At the DFT (r2SCAN) level, cubic Pd (Fm-3m) (in tension along [100], other stresses relaxed) (remark: a lower, probably false magnetic state was set aside; past the first instability in r2SCAN) shows a length of the most stretched Pd–Pd bond at 22.5% tensile strain of 3.023 Å, a length of the most stretched Pd–Pd bond at 25% tensile strain of 3.058 Å, a length of the most stretched Pd–Pd bond at 27.5% tensile strain of 3.094 Å, a length of the most stretched Pd–Pd bond at 30% tensile strain of 3.131 Å, a length of the most stretched Pd–Pd bond at 32.5% tensile strain of 3.168 Å and a length of the most stretched Pd–Pd bond at 35% tensile strain of 3.206 Å.